Computed values

* KAg3Mn(CN)6 [P312]: r2SCAN meta-GGA occupation n_3p per K atom 6.0, centroid of the occupied K 3p PDOS (E_VBM = 0) -12.93 eV, occupation n_4d per Ag atom 9.7, centroid of the occupied Ag 4d PDOS (E_VBM = 0) -3.62 eV, occupation n_3d per Mn atom 5.2, centroid of the occupied Mn 3d PDOS (E_VBM = 0) -1.75 eV
* LaPt2CuGa2 [Cmmm]: r2SCAN meta-GGA occupation n_5d per La atom 2.1, DOS-weighted average of E − EF over occupied La 5d states -2.94 eV, occupation n_4f per La atom 0.2, DOS-weighted average of E − EF over occupied La 4f states -2.36 eV, occupation n_5d per Pt atom 8.9, DOS-weighted average of E − EF over occupied Pt 5d states -3.77 eV
* Mn4CoGaN2 [P-6m2]: r2SCAN meta-GGA occupation n_3d per Mn atom 5.5, DOS-weighted average of E − EF over occupied Mn 3d states -3.12 eV, occupation n_3d per Co atom 7.8, DOS-weighted average of E − EF over occupied Co 3d states -2.11 eV, occupation n_4s per Ga atom 1.2, DOS-weighted average of E − EF over occupied Ga 4s states -6.88 eV
* BaRuRhAs2 [I-4m2]: r2SCAN meta-GGA occupation n_5p per Ba atom 6.0, DOS-weighted average of E − EF over occupied Ba 5p states -14.39 eV, occupation n_4d per Ru atom 7.4, DOS-weighted average of E − EF over occupied Ru 4d states -2.80 eV, occupation n_4d per Rh atom 8.3, DOS-weighted average of E − EF over occupied Rh 4d states -3.26 eV